Computed values

crystal & space group & system & functional & remark & d(Ta–Al) of the most stretched bond at tensile strain ε = 15% [angstrom] & d(Ta–Al) of the most stretched bond at tensile strain ε = 17.5% [angstrom] & d(Ta–Al) of the most stretched bond at tensile strain ε = 20% [angstrom] & d(Ta–Al) of the most stretched bond at tensile strain ε = 22.5% [angstrom] & d(Ta–Al) of the most stretched bond at tensile strain ε = 25% [angstrom] & d(Ta–Al) of the most stretched bond at tensile strain ε = 27.5% [angstrom] \\
\hline
tantalum trialuminide (TaAl3) & I4/mmm, tetragonal & D022 lattice held at a constant hydrostatic tension of 2 GPa and strained in tension along [001], other stresses relaxed, stress and strain counted from the hydrostatically loaded state & r²SCAN & past the first instability in r2SCAN & 3.105 & 3.146 & 3.187 & 3.229 & 3.272 & 3.315 \\